DFT results

- tetragonal PbTiO3 (P4mm), +1.5% biaxial strain in the (001) plane: DFT (LDA) calculated direct band gap 1.756 eV
- AlSc2N3 (#44), on the lattice of In2AlN3: LAK calculated direct band gap 3.079 eV